Task: estimate the r²SCAN result for an O atom (bonded to 3 In; to 3 In and 1 Ga without the defect; 1.54 Å from the defect) at interstitial H (charge +1; as a hydroxyl; nearest metals Ga at 2.3 Å, Ga at 2.5 Å, In at 2.7 Å, In at 3.1 Å and In at 3.3 Å) in amorphous In-Ga-O with In:Ga = 2:1 (remark: such values missed their lab check; a learned potential made the glass; includes a lasting rearrangement of the glass; the sign means little, as η is near 1).
Answer: quadrupole coupling C_Q of ¹⁷O 2.20 MHz and field-gradient asymmetry η 0.97

Q: What does LAK on r2SCAN geometries give for an O atom (neighbours Zn at 1.98 Å (which has 4 O), In at 2.09 Å (5 O), In at 2.30 Å (6 O), In at 2.31 Å (5 O); 2.71 Å from the defect) at interstitial H (charge -1; as H on metal; nearest metals In at 1.8 Å, In at 2.6 Å, In at 2.7 Å, In at 3.0 Å and In at 3.1 Å) in amorphous In-Zn-O with In:Zn = 5:1 (remark: such values missed their lab check; a learned potential made the glass; usually not the lowest form at this charge)?
A: The quadrupole coupling C_Q of ¹⁷O is 3.04 MHz and the field-gradient asymmetry η is 0.23.

Q: What does HSE06 on r2SCAN geometries give for an O atom (bonded to 2 Ga and 1 Zn at 1.87 to 1.89 Å) in amorphous Ga-Zn-O with Ga:Zn = 1:1 (defect-free, quenched sample 2) (remark: such values missed their lab check; a learned potential made the glass)?
A: The quadrupole coupling C_Q of ¹⁷O is 5.09 MHz.

Task: estimate the r²SCAN result for an O atom (bonded to 2 Ga and 1 Zn; 3.14 Å from the defect) at an O vacancy holding one H (charge -1; as H on metal; the missing O was bonded to 2 In, 1 Ga and 1 Zn; nearest metals Zn at 1.8 Å, Ga at 1.9 Å, In at 2.0 Å, In at 2.6 Å and In at 3.8 Å) in low-density amorphous structure of InGaZnO₄ at 5.24 grams per cubic centimetre (remark: such values missed their lab check; a learned potential made the glass; it may ionize in a larger cell; metals trap two of the electrons, and in HSE06 such forms are almost never as stable as charge +1).
Answer: quadrupole coupling C_Q of ¹⁷O 4.94 MHz and field-gradient asymmetry η 0.39

Q: What does LAK on r2SCAN geometries give for an O atom (bonded to 4 In; 3.80 Å from the defect) at interstitial H (charge +1; as a hydroxyl; nearest metals Zn at 2.2 Å, In at 2.5 Å, In at 2.6 Å, In at 2.7 Å and In at 2.9 Å) in amorphous mixed oxide of indium, gallium and zinc in the atomic proportions 10:1:1 (remark: such values missed their lab check; a learned potential made the glass)?
A: The quadrupole coupling C_Q of ¹⁷O is 1.87 MHz.

Q: What does r²SCAN give for an O atom (bonded to 4 In; 3.34 Å from the defect) at an O vacancy (charge 0; the missing O was bonded to 3 In; nearest metals In at 1.8 Å, In at 1.8 Å, In at 2.5 Å, In at 3.4 Å and In at 3.7 Å) in In₂O₃ in the amorphous state (remark: such values missed their lab check; a learned potential made the glass)?
A: The quadrupole coupling C_Q of ¹⁷O is -1.88 MHz and the field-gradient asymmetry η is 0.26.

Q: What does r²SCAN give for an O atom (bonded to 3 Ga; 2.62 Å from the defect) at interstitial H (charge -1; as H on metal; nearest metals Ga at 1.6 Å, Ga at 2.4 Å, Ga at 2.6 Å, Ga at 2.9 Å and Ga at 2.9 Å) in Ga₂O₃ in the amorphous state (remark: such values missed their lab check; a learned potential made the glass; the structure isn't a minimum in HSE06; usually not the lowest form at this charge)?
A: The quadrupole coupling C_Q of ¹⁷O is 5.33 MHz and the field-gradient asymmetry η is 0.48.

Task: estimate the HSE06 on r2SCAN geometries result for an O atom (bonded to 3 In; 3.72 Å from the defect) at an O vacancy (charge +2; the missing O was bonded to 2 In and 2 Zn; nearest metals In at 2.2 Å, In at 2.3 Å, Zn at 2.4 Å, Zn at 2.8 Å and Zn at 3.0 Å) in amorphous mixed oxide of indium, gallium and zinc in the atomic proportions 3:1:1 (remark: such values missed their lab check; a learned potential made the glass).
Answer: quadrupole coupling C_Q of ¹⁷O 5.45 MHz